Calculated properties

According to ωB97M-V//ωB97X-D3(BJ), the gas-phase dissociation TaH4⁺ → TaH3 + H⁺ (remark: not checked against measurements) has an energy change on dissociation at 0 K of 8.60 eV. According to transition-state theory on optB88-vdW//r²SCAN+rVV10, trichloro(cyclopentadienyl)hafnium adsorbed on a full inhibitor layer of acetylacetone (enol) (bound by Hacac + NH2* → C5H7O2* + NH3; 3.4 per nm²) on amorphous Si3N4 film surface with NH2 and NH site densities of 4.3 and 4.3 nm⁻², respectively (1.16 nm² supercell) (remark: not checked against measurements; one patch of a glass that a learned potential made; the slab has a lower form; with estimated vibrations) has an Arrhenius activation energy for molecular desorption (250 °C) of 1.20 eV, a log10 k_des (k_des in s⁻¹) for desorption of the intact molecule at 150 °C of 6.4, a log10 k_des (k_des in s⁻¹) for desorption of the intact molecule at 250 °C of 9.1 and a log10 k_des (k_des in s⁻¹) for desorption of the intact molecule at 350 °C of 11.0. According to DLPNO-CCSD(T)/CBS//B3LYP-D4 plus ωB97M-V/SMD solvation with no outer waters and a literature proton hydration energy, the acid dissociation C2H8NO⁺ ⇌ C2H7NO + H⁺ in water (ligand, in any protonation state: ethanolamine) (remark: the same calculation in ωB97M-V/SMD missed its lab check; the method's mean absolute error on like measurements is 3.2 log units) has an acidity constant pK_a at 25 °C of 9.3. According to HSE06, interstitial F in a stack of amorphous Al2O3 between Ru(0001) electrodes (2.2 Å from the electrode's outer plane at interface 1, 10.5×10¹³ per cm²) (remark: one site in one model; another form of the defect shifts it differently; run without spin; only its sign was checked against measurements) has a change in the barrier to electrons at the gate electrode (positive when the effective work function goes up) of 0.15 eV. At the r²SCAN level, polar orthorhombic (Pca21) HfO2 with Pb on 9.38% of the cation sites and compensating vacancies on 4.69% of the O sites (stress-free, one quasi-random Hf29Pb3O61 cell) (remark: not checked against measurements) shows a Hill bulk modulus, B_H of 160 GPa and a G_H of 89 GPa. According to transition-state theory on RPBE//r²SCAN+rVV10, the reaction Si2H6(g) → SiH3* + SiH3* (dissociative adsorption; SiH3 goes to the Si atom and SiH3 to the C atom) at the two atoms of one dimer (bare Si and bare C) on 2×1-reconstructed Si(001), otherwise H-terminated (2.36 nm² surface cell) (remark: r2SCAN+rVV10 missed its lab check on barriers) has a log10 of the gas-surface reaction rate in s⁻¹ per free site at a reactant gas pressure of 1 Torr and 400 °C of -5.4, a log10 of the gas-surface reaction rate in s⁻¹ per free site at a reactant gas pressure of 1 Torr and 600 °C of -3.7, a log10 of the gas-surface reaction rate in s⁻¹ per free site at a reactant gas pressure of 1 Torr and 800 °C of -2.7 and a log10 of the gas-surface reaction rate in s⁻¹ per free site at a reactant gas pressure of 1 Torr and 1000 °C of -1.9. At the transition-state theory on rev-vdW-DF2//r²SCAN+rVV10 level, tricarbonyl(trimethylenemethane)ruthenium adsorbed on a full inhibitor layer of 1,3-dimethylimidazol-2-ylidene (bound by IMe + H* → C5H9N2*; 0.7 per nm²) on amorphous SiO2 surface with an OH density of 4.1 nm⁻² (1.45 nm² supercell) (remark: not checked against measurements; one patch of a glass that a learned potential made; the slab has a lower form; with estimated vibrations) shows an Arrhenius activation energy for molecular desorption (250 °C) of 0.52 eV, a log10 k_des (k_des in s⁻¹) for desorption of the intact molecule at 150 °C of 11.3 and a log10 k_des (k_des in s⁻¹) for desorption of the intact molecule at 250 °C of 12.5. At the CCSD(T)//ωB97X-D3(BJ) level, the gas-phase ion-pair formation e⁻ + WOCl → WCl⁺ + O⁻ + e⁻ (remark: not checked against measurements; some of this molecule's thresholds have a large triples correction) shows a thermochemical threshold E_th(0 K) of 14.14 eV. According to r²SCAN+rVV10, the reaction O-H* + MoO2Cl2 → O-MoO2Cl* + HCl at a full inhibitor layer of ethanethiol (bound by EtSH + OH* → C2H5S* + H2O; 4.5 per nm²), less one molecule per cell, on amorphous Al2O3 surface with an OH density of 7.2 nm⁻² (1.11 nm² supercell) (remark: not checked against measurements; one patch of a glass that a learned potential made; the slab has a lower form) has a transition-state energy relative to the separated reactants of -0.58 eV, an activation barrier relative to the adsorbed state of 0.59 eV, an energy of the adsorbed products relative to the separated reactants of -0.81 eV and an overall reaction energy, separated reactants to separated products of -0.53 eV. At the r²SCAN+rVV10 level, a C atom (in C5HF6O2; bonded to H and 2 C) of reacted hexafluoroacetylacetone (enol) (split into C5HF6O2 (on Hf) and H (on O)) on hydroxylated monoclinic HfO2(-111), with 2.3 terminal OH and 2.3 bridging OH per nm² (coverage 0.76 per nm²) (remark: other products may be lower) shows a C–H bond length of 1.08 angstrom, a length of the shortest carbon–carbon bond of 1.39 angstrom, a length of the longest carbon–carbon bond of 1.40 angstrom and a z − z(top heavy atom of the adsorbate-free surface) of 2.3 angstrom. At the detailed balance with unit sticking on optB88-vdW//rev-vdW-DF2 level, SiBr3I on Si-terminated tetragonal MoSi2(112) (remark: the same calculation in rev-vdW-DF2 missed its lab check on binding energies; an adsorbate has partly split) shows a log10 of the desorption rate constant in s⁻¹ at 200 °C of 4.4, a log10 of the desorption rate constant in s⁻¹ at 300 °C of 6.4 and a log10 of the desorption rate constant in s⁻¹ at 400 °C of 7.8. According to HSE06//r²SCAN+rVV10, the clean p(2×2)-reconstructed Ge(100) surface with asymmetric (buckled) dimers after uptake of 12.5 F atoms/nm² (1.28 nm² surface cell) (remark: a rebuilt layer, which a real surface needn't reach; r2SCAN+rVV10 missed its lab check on level shifts) has a highest occupied state of the slab relative to the vacuum level of -7.62 eV and a conduction band edge position of the slab vs. vacuum of -6.06 eV. At the dielectric-dependent range-separated hybrid r²SCAN level, niobium atom replacing molybdenum in a free-standing 2H-MoTe2 monolayer (remark: a charge is only barely stable) shows a most stable charge state for E_F at midgap of -1 e, an upper end of the range of stable charges of 1 e and a most negative stable charge state of -1 e. According to r²SCAN on r²SCAN+rVV10 geometries, a surface Ga atom (bonded to 4 O, and to N of the adsorbate; 0.8 Å below the adsorbate-free surface's top heavy atom; one of 2 alike) beside intact adsorbed ZrCp(NMe2)3 on OH-terminated amorphous InGaZnO4 (6.9 OH nm⁻²) (adsorbate coverage of 0.86 per nm²) (remark: one small patch, and a learned potential made the glass; the surface is metastable, as it has a lower form; at best metastable, as a reacted form is lower) has an initial-state Bader charge of Ga (no core hole) of 1.88 e, a Bader charge on Ga in the core-hole state, including the charge of the hole of 2.25 e and a highest minus lowest initial-state Ga 2p3/2 core-level shift (CLS) among like atoms of 0.17 eV. At the rev-vdW-DF2 level, the reaction Al(CH3)3Cl* → Al(CH3)2Cl* + CH3* on Al/Ni-terminated NiAl(110) shows an Al–C distance in the transition state, breaking bond of 3.31 angstrom, a magnitude of the TS imaginary frequency with the slab atoms held fixed of 54 cm-1, a net Bader charge of the adsorbate at the transition state of -0.73 e and a ZPE(TS) − ZPE(reactant state) of -0.02 eV. According to r²SCAN on r²SCAN+rVV10 geometries, the reaction Si-Si + HF → Si-F + H-Si of one molecule with one Si-Si bond in hydrogenated amorphous silicon, with 10% H (modelled as H12Si108) (at one 2.45 Å bond picked for a low transition state, with the attacked Si bonded to 4 Si, and the leaving Si to 4 Si at angles of 102°, 114° and 118° to the bond) (remark: barely checked against measurements; a learned potential made the glass; other bonds change too; probably about 0.2 eV too low, to judge by coupled cluster on molecules; the highest of 4 saddles; a higher saddle may lie on the way) has an activation energy E_a from the lowest-energy pre-reaction state at the bond of 0.81 eV. At the r²SCAN+rVV10 level, a rutile TiO2/SnO2 (110) superlattice (3 and 1 cation planes in turn, stress-free, space group P1, the ideal rutile cell's axes a ≤ b) (remark: not checked against measurements; the rutile cell can't hold a distortion that may lower it) shows an a-axis length of 4.639 angstrom, a unit cell parameter b of 4.644 angstrom, a length of lattice vector c of 3.017 angstrom, a V/f.u. of 32.50 Å³ and a largest deviation of α, β or γ from 90° of 0.7 degrees. At the PBE0-D3(BJ) level, gaseous Sr(OEt)2 shows a permanent dipole moment of 4.34 D, a HOMO energy, E_HOMO of -6.19 eV, a calculated HOMO/LUMO gap, ΔE_H-L of 4.85 eV, a ZPVE of 361.1 kJ mol⁻¹, a standard molar entropy S°_m(298 K) of 456 J/(mol K) and a strongest IR band position (harmonic) of 1193 cm-1. At the scalar-relativistic r²SCAN level, a single gas-phase pair of neutral Mn and W atoms (lowest-lying state found, unrestricted orbitals) shows a number of spin-up minus spin-down electrons with the atoms 0.7 Å apart of 3, a number of spin-up minus spin-down electrons with the atoms 0.8 Å apart of 1, a number of spin-up minus spin-down electrons with the atoms 0.9 Å apart of 1, a number of spin-up minus spin-down electrons with the atoms 1 Å apart of 1, a number of spin-up minus spin-down electrons with the atoms 1.1 Å apart of 1 and a number of spin-up minus spin-down electrons with the atoms 1.2 Å apart of 1. At the ωB97X-D3(BJ) level, gaseous GaMe2(NH2)⁻ (doublet, anion of: amidodimethylgallium) (remark: the ion is at best metastable) shows a Ga Hirshfeld charge of 0.02 e, a Hirshfeld charge on each CH3 ligand of -0.34 e, an amido ligand charge (Hirshfeld) of -0.35 e, a Hirshfeld atomic spin population of gallium of 0.70, a Hirshfeld spin population per CH3 ligand of 0.1 and a Hirshfeld-integrated spin density on the amide (NH2) ligand of 0.09. According to harmonic transition-state theory on rev-vdW-DF2, the reaction CH2C* → CHC* + H* on Si-terminated ZrSi2(021) (axes c < a < b) (remark: this method missed its lab check on barriers) has a 200 °C forward rate constant, log10(k/s⁻¹) of 4.0, a 300 °C forward rate constant, log10(k/s⁻¹) of 5.5, a 400 °C forward rate constant, log10(k/s⁻¹) of 6.6 and a log10 k_b (s⁻¹ per site, unit coverages) at 300 °C of 4.6. At the LDA on r²SCAN+rVV10 geometries level, a free-standing ZrO2 slab (parent phase: polar orthorhombic Pca21, orientation: (111), cation layers: 5) (polar c axis, bare surfaces) (remark: not checked against measurements; includes the effect of the field from its faces' net charge) shows a surface excess energy per unit area relative to the parent crystal, averaged over both sides of 1.534 J/m^2 and an excess energy over the monoclinic bulk crystal (space group P21/c) of 478.2 meV per cation. At the scalar-relativistic ωB97M-V level, an isolated pair of neutral Be and Xe atoms (lowest electronic state found, spin-unrestricted) (remark: unlike r2SCAN's) shows a number of spin-up minus spin-down electrons with the atoms 0.45 Å apart of 0.00, a number of spin-up minus spin-down electrons with the atoms 1 Å apart of 0.00, a number of spin-up minus spin-down electrons with the atoms 1.1 Å apart of 0.00 and a number of spin-up minus spin-down electrons with the atoms 1.6 Å apart of 0.00. According to r²SCAN+rVV10 + spin-orbit coupling, Fe on W's site beside an adatom of H in free-standing monolayer 2H-WS2 (remark: such values missed their lab check) has a (+1/0) defect level above the top of the valence band of 0.13 eV, a donor ionization energy (+1/0) of 1.58 eV, a (+1/0) transition level referenced to vacuum of -5.59 eV, an acceptor ionization energy (0/-1) of 1.17 eV, a (0/-1) defect level below the bottom of the conduction band of 0.54 eV and a (0/-1) transition level referenced to vacuum of -4.56 eV. According to PBEsol, polar orthorhombic (Pca21) HfO2 with Ba on 3.12% of the cation sites and compensating vacancies on 1.56% of the O sites ((001) layer strained biaxially by +2%, random alloy modelled by a single Hf31BaO63 SQS, no domain walls, long axis as 1 and polarization direction as 3, fluorite taken as the nonpolar reference) (remark: not checked against measurements) has an out-of-plane d33,f of a substrate-clamped film of -6.26 pm/V. According to scalar-relativistic MP2, a single gas-phase pair of neutral Nb and Pd atoms (lowest state identified, atoms colliding head-on, vs. initial relative kinetic energy) (remark: not checked against measurements; less sure, as one determinant describes the pair poorly) has a closest-approach distance at 100 eV of 1.131 angstrom and a closest-approach distance at 1000 eV of 0.685 angstrom. According to r²SCAN with HSE06 band edges, the point defect C_O in ordered PbZr0.5Ti0.5O3 (space group R3m, #160) (Wyckoff site 9b, coordinated by 1 Zr, 1 Ti and 1 Pb at an average distance of 2.19 Å) (remark: a further charge may be stable) has a q_max (stable charge states) of 6 e and a lowest stable charge state of -2 e. At the ωB97M-V//ωB97X-D3(BJ) level, the reaction ZrF(NH2)⁺(g) → ZrF(g) + NH2⁺(g) (remark: not checked against measurements; a ground state's spin is unsure) shows an energy change on dissociation at 0 K of 8.89 eV. At the PBEsol + non-self-consistent spin-orbit coupling on rescaled r²SCAN geometries level, a free-standing 0.7 nm thick (110) film of Ta (space group Im-3m, #229) (3 atomic layers thick, top surface covered by an ordered chlorine overlayer at 6.5 atoms nm⁻²) shows an electronic density of states D(E_F) per atom of the conducting material of 1.12 states/(eV atom). At the PBEsol level, the point defect Ta_i in wurtzite AlN (in the q = +5 charge state) shows a d(Ta–N) for the 3 closest N atoms of 1.96 angstrom, a Ta–N bond-stretching force constant (3 nearest N neighbours) of 14.7 eV/Å², an interatomic distance r between Ta and its 4th–6th closest N atoms of 2.35 angstrom and a bond-stretching force constant k between Ta and its 4th through 6th closest N atoms of -1.4 eV/Å². According to scalar-relativistic r²SCAN, a single gas-phase pair of neutral Ga and Br atoms (lowest-energy electronic solution found) has a highest occupied orbital eigenvalue ε_H at 0.25 Å of -2.49 eV, a highest occupied orbital eigenvalue ε_H at 0.3 Å of -2.84 eV, a highest occupied orbital eigenvalue ε_H at 0.35 Å of -3.72 eV, a highest occupied orbital eigenvalue ε_H at 0.4 Å of -5.50 eV, a highest occupied orbital eigenvalue ε_H at 0.45 Å of -4.02 eV and a highest occupied orbital eigenvalue ε_H at 0.5 Å of -3.35 eV. According to r²SCAN+rVV10 on rescaled r²SCAN geometries, the point defect V_Ti^0 in RuTi (space group Pm-3m, #221) (μ_Ti taken from the elemental phase) (remark: not checked against measurements) has an E_f of 4.02 eV.